DFT results

According to DFT-PBE, rock-salt EuS (space group Fm-3m) has an average DOS within approximately ±0.4 eV of the Fermi level of 0.883 states/eV per atom, a near-E_F spin polarization of 81.53 % and a largest single-site spin moment (m_max) of 6.564 Bohr magnetons.

At the DFT-PBE level, Na8Mg3InPb4 (space group P-6m2) shows an average DOS within approximately ±0.4 eV of the Fermi level of 0.252 states/eV per atom.

According to DFT-r2SCAN, RuSi2 (space group Fm-3m, cubic) has an average DOS within approximately ±0.4 eV of the Fermi level of 0.601 states/eV per atom.

According to DFT-PBEsol, L12 ThRh3 has an average DOS within approximately ±0.4 eV of the Fermi level of 0.929 states/eV per atom.

According to DFT-r2SCAN, Co4Cu3 (space group P3m1, trigonal) has an average DOS within approximately ±0.4 eV of the Fermi level of 0.592 states/eV per atom, a near-E_F spin polarization of -52.78 % and a largest single-site spin moment (m_max) of 1.892 Bohr magnetons.

At the DFT-r2SCAN level, a substitutional Si atom (Si_Sb) in rhombohedral Sb (space group R-3m, rhombohedral) (substituted fraction x = 1/32) (remark: doubtful) shows an average DOS within approximately ±0.4 eV of the Fermi level of 0.152 states/eV per atom.

At the DFT (LDA) level, a Ga-for-Sn substitution (Ga_Sn) in La5Sn3 (space group P63/mcm, hexagonal) (16.7% Ga doping) shows an average DOS within approximately ±0.4 eV of the Fermi level of 1.146 states/eV per atom.

According to RPBE+D3, SnSTe (space group P3m1, trigonal) has an average DOS within approximately ±0.4 eV of the Fermi level of 0.369 states/eV per atom.

According to RPBE, Cu3CdAl8 (space group Cmmm) has an average DOS within approximately ±0.4 eV of the Fermi level of 0.273 states/eV per atom.

According to SCAN, VNbO4 (space group F222, orthorhombic) has an average DOS within approximately ±0.4 eV of the Fermi level of 0.289 states/eV per atom, a near-E_F spin polarization of 89.18 % and a largest single-site spin moment (m_max) of 1.807 Bohr magnetons.

According to DFT-PBEsol, SrTaNb2C6 (space group Cm, monoclinic) has an average DOS within approximately ±0.4 eV of the Fermi level of 0.367 states/eV per atom.

According to DFT-PBEsol, Cl substituting for S (5-fold site) in LiScTaS4 (space group P2/m) (12.5% Cl) has an average DOS within approximately ±0.4 eV of the Fermi level of 0.255 states/eV per atom.